{"formula": "Cu (111), bare", "case": "reaction HfCl4 → HfCl3* + Cl* at a full inhibitor layer of thiophene (bound by thiophene → C4H3S* + ½ H2; 4.7 per nm²), less one molecule per cell,, 1.48 nm² cell", "xc": "r2SCAN+rVV10", "remark": "an unconfirmed saddle; the inhibitors move aside, over an unknown barrier", "QTAIM charge of the reacting Cu atom at the transition state [e]": 0.12, "QTAIM charge of the reacting Hf atom at the transition state [e]": 2.34, "QTAIM charge of the reacting Cl atom at the transition state [e]": -0.61}